Calculated properties

* amorphous Ga-Zn-O with Ga:Zn = 1:2, O atom (bonded to 1 Ga and 2 Zn at 1.82 to 1.92 Å), pristine structure from quench run 1: r2SCAN (remark: such values missed their lab check; a learned potential made the glass) ¹⁷O quadrupole coupling C_Q (eQV_zz/h) 4.99 MHz, quadrupole asymmetry parameter η 0.87
* NiSi (Pnma, no. 62), substrate-free layer, 0.67 nm thick, parallel to the (010) plane, 4 ML thick: r2SCAN (remark: this method missed its lab check on elements' work functions) work function 4.83 eV
* polar o-phase (Pca21) HfO$_{2}$ (101) film with 4 layers of metal ions and vacuum on both sides, polar axis [001], coverage of 3 H$_{2}$O per 36 Å² on each face, with 1 H⁺ per 36 Å² shifted from the positive face to the negative face: one-shot HSE06 on r²SCAN+rVV10 orbitals and geometries (remark: not checked against measurements; sensitive to the arrangement of H; the k-mesh can miss a band edge) electron affinity from the bulk CBM at the positive polar surface 1.40 eV, electron affinity (EA) based on the bulk conduction band edge, on the face with negative polarisation charge 0.25 eV
* WOCl$_{4}$* + SiI$_{3}$* → WOCl$_{3}$* + SiClI$_{3}$* step on the (112) surface of tetragonal WSi$_{2}$ with Si termination: harmonic transition-state theory on rev-vdW-DF2 (remark: this method missed its lab check on barriers; the surface itself rearranges; an adsorbate has partly split; close to its periodic image, so may depend on the cell's size; the barrier may be far too high, as the path may not begin at the reactant's lowest pose; only an estimate, as no saddle converged; further bonds break past the saddle) log10 of the reverse rate coefficient in s⁻¹ per surface site at 300 °C, for unit coverages of the reacting species 3.7
* SrAg (Pnma, no. 62), r²SCAN geometry, b < c < a setting: HSE06 + Boltzmann transport with a constant mean free path (remark: the same calculation in r2SCAN missed its lab check) weak-field ordinary Hall coefficient at 295 K with the magnetic field along the a axis 3.46 ×10⁻¹⁰ m³/C, weak-field ordinary Hall coefficient at 295 K with the magnetic field along the b axis -2.43 ×10⁻¹⁰ m³/C, weak-field ordinary Hall constant at 295 K for a c-axis field (positive if hole-like) -0.117 ×10⁻¹⁰ m³/C, direction-averaged initial slope dρ_H/dB of the ordinary Hall resistivity at 295 K (negative if electron-like) 0.303 ×10⁻¹⁰ m³/C
* gaseous Ga(CH2SiMe3)Cl2, name: dichloro(trimethylsilylmethyl)gallium: ωB97M-V//ωB97X-D3(BJ) vertical IE 10.18 eV
* low-density a-InGaZnO$_{4}$ (ρ = 5.53 g/cm³), In atom (neighbours O at 2.01, 2.11, 2.17, 2.19 and 2.20 Å; nearest metal In at 3.13 Å; 2.55 Å from the defect) at interstitial H (charge +1; as a hydroxyl; nearest metals In at 2.5 Å, Zn at 2.6 Å, In at 2.6 Å, Zn at 2.7 Å and Ga at 2.9 Å): LAK on r²SCAN geometries (remark: such values missed their lab check, which had only other elements; a learned potential made the glass; includes a lasting rearrangement of the glass; the sign means little, as η is near 1) ¹¹⁵In quadrupolar coupling constant C_Q -326 MHz, quadrupole asymmetry parameter η 0.90
* r-TiAl$_{2}$, geometry optimized at the r²SCAN level: PBEsol ballistic-limit conductance per cross-sectional area, current crossing the (001) plane 0.271 ×10¹⁵ S/m², ballistic-limit conductance per cross-sectional area, current crossing the (100) plane 0.400 ×10¹⁵ S/m², ballistic-limit conductance per cross-sectional area, current crossing the (110) plane 0.412 ×10¹⁵ S/m², ballistic-limit conductance per cross-sectional area, current crossing the (101) plane 0.397 ×10¹⁵ S/m², ballistic-limit conductance per cross-sectional area, current crossing the (111) plane 0.411 ×10¹⁵ S/m²
* RhAl (Pm$\bar{3}$m, no. 221), randomly located rhodium vacancy defects (V_Rh), concentration 6% on the rhodium sublattice, 2.8 per 100 sites overall: PBEsol smallest nearest-neighbour separation between rhodium atoms 2.91 angstrom, smallest separation between any rhodium atom and its nearest aluminum neighbour 2.51 angstrom, smallest nearest-neighbour separation between aluminum atoms 2.74 angstrom
* monoclinic β polymorph of Ga$_{2}$O$_{3}$ (C2/m) with Ga-site Mo doping (site fraction 4.17%, dopant density 1.6×10²¹/cm³), ordered neutral dopants, site CN = 6 (O neighbors), undoped-host lattice (r2SCAN), w/o SOC: HSE06 on r²SCAN geometries (remark: not checked against measurements) Mo character of the CBM 0.9 %, CBM spin splitting (minority − majority) 0.021 eV
* bare TiN(100), (2,4-dimethylpentadienyl)(ethylcyclopentadienyl)ruthenium adsorbed, 1.16 nm² cell: transition-state theory on optB88-vdW//r²SCAN+rVV10 (remark: not checked against measurements) Arrhenius E$_{des}$ for intact molecular desorption at 250 °C 1.10 eV, log10 of the first-order rate constant for molecular desorption in s⁻¹ at 150 °C 4.7, log10 of the first-order rate constant for molecular desorption in s⁻¹ at 250 °C 7.3, log10 of the first-order rate constant for molecular desorption in s⁻¹ at 350 °C 8.9, log10 of the first-order rate constant for molecular desorption in s⁻¹ at 450 °C 10.1
* thermal ALD of IrAl on Al/Ir-terminated IrAl(110) from Ir(CH2CHCH2)(CO)3, then Al(CH3)3, doses: 10 Pa for 2 s then 100 Pa for 10 s, with 5 s purges: a mean-field microkinetic model on optB88-vdW//rev-vdW-DF2 (worse than guessing on published processes) (remark: this model missed its lab check; growth from the precursor alone may be false; the model has no sink for the precursor's carbon, so any that stays limits growth; no growth of IrAl, with solid C favoured; that may be false, as this functional puts deposition too far uphill) net growth per cycle (GPC) of Al at 200 °C 0.00 atoms/nm², net growth per cycle (GPC) of Ir at 200 °C 0.00 atoms/nm², net growth per cycle (GPC) of Al at 400 °C 0.00 atoms/nm², net growth per cycle (GPC) of Ir at 400 °C 0.00 atoms/nm²
* otherwise clean Si(001)-2×1 with one Ge atom occupying the closest equivalent top site that is not bonded to the site, reaction SiH3* → SiH2* + H* (decomposition of an adsorbed fragment; the group's H moves to a surface Si atom that is three or more bonds from its site, and its Si atom bonds to a surface Ge atom that is two bonds from its site) at the two atoms of one dimer (Si-SiH3 and Si-H), A = 2.36 nm² per surface cell: transition-state theory on r²SCAN+rVV10 (remark: this method missed its lab check on barriers; a spin crossing wasn't calculated; a structure isn't fully relaxed) log₁₀ of the first-order rate constant for barrier crossing at 400 °C, in s⁻¹ 6.5, log₁₀ of the first-order rate constant for barrier crossing at 600 °C, in s⁻¹ 7.9, log₁₀ of the first-order rate constant for barrier crossing at 800 °C, in s⁻¹ 8.7, log₁₀ of the first-order rate constant for barrier crossing at 1000 °C, in s⁻¹ 9.4
* amorphous Ga-Zn-O with Ga:Zn = 5:1, Ga atom (neighbours O at 1.91, 1.92, 1.94, 1.96 and 1.98 Å; nearest metal Ga at 2.83 Å; 4.82 Å from the defect) at an O vacancy (charge +1; the missing O was bonded to 2 Ga and 1 Zn; nearest metals Ga at 1.6 Å, Zn at 2.0 Å, Ga at 2.5 Å, Ga at 2.8 Å and Ga at 3.2 Å): HSE06 on r²SCAN geometries (remark: not checked against measurements; a learned potential made the glass; this method's Ga and In couplings were 30 to 70% too small in two measured radicals; the isotropic part lacks core polarization; this form is never the stable one in HSE06) isotropic component of the ⁶⁹Ga hyperfine coupling tensor 51.3 MHz, smallest-magnitude principal component of the ⁶⁹Ga HFC tensor 49.7 MHz, ⁶⁹Ga hyperfine tensor eigenvalue of second-largest magnitude 49.7 MHz, principal ⁶⁹Ga HFCC (largest in magnitude) 54.6 MHz
* GaAs, Si at an interstitial site (Si$_\text{i}$), defects of charge +2, ignoring scattering from mobile carriers: HSE06 (partly with r²SCAN force constants) + T-matrix and Boltzmann transport (remark: the same calculation in r2SCAN missed its lab check on dopants that give free carriers; the defect's scattering is probably a little low; from a small supercell, whose images affect the defect strongly) k$_{L}$ (300 K, defect conc. 1e17 cm⁻³) 46.1 W/m·K, lattice thermal conductivity at room temperature for a defect concentration of 1 × 10¹⁸ cm⁻³ 45.7 W/m·K, κ$_{L}$ at room temperature with 1 × 10¹⁹ defects/cm³ 42.3 W/m·K, κ$_{latt}$(300 K) at a defect concentration of 1×10²⁰ cm⁻³ 29.7 W/m·K, lattice thermal conductivity (LTC) with 1 × 10^21 defects/cm^3 at room temperature 15.3 W/m·K
* Ir (Fm$\bar{3}$m, no. 225), freestanding NW (wire axis ∥ [100], D = 1 nm), 21-atom repeat unit: RPBE on rescaled r²SCAN geometries (remark: not checked against measurements) energy ΔE above the bulk crystalline phase (T = 0 K) 1.015 eV per atom, effective surface energy γ$_{eff}$ at 0 K (excess energy per nominal area) 2.78 J m⁻²